First-principles data

Mg3SnO4, sheet; HSE06 hybrid DFT (remark: doubtful); ionization potential: 5.87 eV
ScCdInO4 (space group R3m), -3% isotropic strain within the (11-20) plane; DFT (PBEsol); strain normal to the (11-20) plane: 4.048 %
D022 TiAl3, +3% isotropic strain within the (001) plane; DFT-LDA; density of states within about 0.2 eV of the Fermi level: 0.542 states/eV per atom; mean Fermi velocity: 3.883 10⁵ m/s
Si4GeSn3 (space group Cm); DFT-LDA; density of states within about 0.2 eV of the Fermi level: 0.040 states/eV per atom